Simulation summary

A15 W(110)/Te(10-10) stack
functional: r2SCAN+rVV10
shortest interatomic distance across the interface: 2.66 Å
interface dipole: 0.19 eV

TmTl(100)/Ba<sub>2</sub>ZnBi<sub>2</sub>(010) stack
functional: r2SCAN+rVV10
shortest interatomic distance across the interface: 3.23 Å
interface dipole: 0.62 eV

HfTe<sub>2</sub>(0001)/Bi<sub>2</sub>In<sub>4</sub>S<sub>9</sub>(101) stack
functional: r2SCAN+rVV10
remark: this method failed a lab check: work of separation
W<sub>sep</sub>: 0.26 J m-2

crystalline Al<sub>3</sub>V on an amorphous ZrO<sub>2</sub> substrate, interfacial oxygen 4.5 nm⁻²
functional: r2SCAN with HSE06 band edges
remark: a learned potential made the glass; doubtful
p-type barrier height: 4.16 eV

Sr<sub>2</sub>Si(001) with a Ni<sub>3</sub>B(011) overlayer
functional: r2SCAN+rVV10 with HSE06 band edges
remark: this method failed a lab check: a barrier's change between two metals on one substrate
n-type barrier height: 0.39 eV
p-type barrier height: 0.40 eV

Pm-3m ScPd3(111) on Pm-3m LaB6(111)
functional: r2SCAN+rVV10
W<sub>sep</sub>: 3.51 J m-2
shortest interatomic distance across the interface: 2.26 Å
Φ(ScPd<sub>3</sub>) − Φ(LaB<sub>6</sub>): 0.53 eV

Ga in place of Ge or Si at the interface of C49-TiSi2(010) on Si0.5Ge0.5(001), 1.62×10¹⁴ per cm²
functional: r²SCAN
remark: a nearly equal site gives another shift; the Fermi level reaches a band edge; an idealized interface; this method failed its lab check
electron Schottky barrier height shift, doped minus undoped: 0.20 eV

Ge(110)/Sb<sub>2</sub>S<sub>3</sub>(100) stack
functional: r2SCAN+rVV10
W<sub>sep</sub>: 0.72 J m-2
shortest interatomic distance across the interface: 2.27 Å
interface dipole: 0.42 eV